DFT results

r2SCAN meta-GGA predicts that an O atom (neighbours Ga at 1.81 Å (which has 4 O), In at 2.16 Å (6 O), In at 2.26 Å (6 O); 3.22 Å from the defect) at an O vacancy with one H 3.5 Å away (charge 0; as H on metal; the missing O was bonded to 1 In, 1 Ga and 2 Zn; the metals nearest to the vacant site are Zn at 1.6 Å, Ga at 2.1 Å, Zn at 2.2 Å, Zn at 2.2 Å and Zn at 3.6 Å) in non-crystalline InGaZnO4 (remark: a learned potential made the glass; this form is never the stable one in HSE06) has a site-projected s spin magnetisation (PAW sphere) of 0.002 electrons and a p component of the local spin magnetization in the PAW sphere of 0.054 electrons.